Crystal; Space group; System; Method; Remark; Result
alpha-aluminum(III) oxide; R-3c; V_O-V_O complex, charge +2, atom: Al with 5 O at 1.82 to 1.94 Å, 2.1 Å from the defect; r2SCAN ΔSCF; such values missed their lab check, which had only other elements; "change in aluminum 2p binding energy from its perfect-crystal value 0.72 eV; initial-state contribution to the Al 2p core-level shift relative to the perfect crystal 1.00 eV; screening contribution to the Al 2p binding-energy shift with respect to the pristine crystal -0.28 eV"
wurtzite aluminium nitride; -; V_Al-V_N complex, charge 0, atom: Al with 4 N at 1.81 to 2.28 Å, 2.6 Å from the defect; PBEsol ΔSCF on r2SCAN geometries; such values missed their lab check, which had only other elements; change in aluminum 2p binding energy from its perfect-crystal value 0.69 eV
amorphous Al2O3 on amorphous SiO2; -; "Al atom (bonded to 1 H at 1.68 Å and 4 O at 1.79 to 1.96 Å; bonded to the added H; 1.6 Å into the amorphous Al2O3 from the interface) at interstitial H (charge -1; 2.2 Å into the amorphous Al2O3 from the interface) in a stack"; HSE06 ΔSCF; "atoms' shifts narrowly missed their lab check; one small model of the interface; includes a wider rearrangement of the stack; the frozen core made Al's shifts 12% off in test molecules"; defect-induced shift in the Al 2p binding energy of the same atom -0.80 eV
a-HfO2 on a-Al2O3; -; "Al atom (bonded to 5 O at 1.81 to 1.92 Å; 0.5 Å into the amorphous Al2O3 from the interface) in a stack"; HSE06 ΔSCF; "atoms' shifts narrowly missed their lab check; one small model of the interface; the frozen core made Al's shifts 12% off in test molecules"; core-level shift (CLS) of Al 2p from its mean binding energy at interior sites of the amorphous Al2O3 -0.10 eV
amorphous Al2O3 layer between (001)-oriented TiN electrodes; -; "Al atom (bonded to 4 O at 1.73 to 1.80 Å; 2.7 Å into the amorphous Al2O3 from the electrode's outer plane) in a stack"; r2SCAN ΔSCF; "atoms' shifts narrowly missed their lab check; one small model of the interface; the stack has a lower, rebuilt form; the shift's zero is unsure by a few tenths of an eV; the frozen core made Al's shifts 12% off in test molecules"; Al 2p core-electron binding energy shift (ΔCEBE), zeroed at the mean for amorphous Al2O3 lying 3 to 5.5 Å from the metal -0.85 eV
Al2O3 on cation-terminated In0.5Ga0.5As(001); -; "Al atom (bonded to 4 O at 1.85 to 1.92 Å; 2.0 Å from the defect's centre; 4.6 Å into the amorphous Al2O3 from the interface) at an O vacancy (charge 0; 4.5 Å into the amorphous Al2O3 from the interface) in a stack"; r2SCAN ΔSCF on HSE06 geometries; "atoms' shifts narrowly missed their lab check; one small model of the interface; the alloy is an ordered stand-in; the frozen core made Al's shifts 12% off in test molecules"; ΔEB(Al 2p) referenced to the average line position inside the a-Al2O3 layer without the defect -0.28 eV
beta-gallium sesquioxide; C2/m; Al_Ga-O_i complex, charge -2, on the Ga site with 6 O at 1.94 to 2.08 Å, atom: Al with 6 O at 1.76 to 1.98 Å, part of the defect; PBEsol ΔSCF on r2SCAN geometries; such values missed their lab check, which had only other elements; Al 2p core-level binding energy shift relative to substitutional Al on the Ga site in charge state 0 -1.05 eV
Al2O3 layer on the (0001) surface of Al0.25Ga0.75N; -; "Al atom (bonded to 4 O at 1.78 to 1.88 Å; 2.0 Å from the defect's centre; 4.9 Å into the amorphous Al2O3 from the interface at the Ga face (0001) of Al0.25Ga0.75N) at an O vacancy (charge 0; 3.9 Å into the amorphous Al2O3 from the interface at the N face (000-1) of Al0.25Ga0.75N) in a stack"; r2SCAN ΔSCF on HSE06 geometries; "atoms' shifts narrowly missed their lab check; one small model of the interface; the glass has partly ordered; the frozen core made Al's shifts 12% off in test molecules"; defect-induced shift in the Al 2p binding energy of the same atom -0.25 eV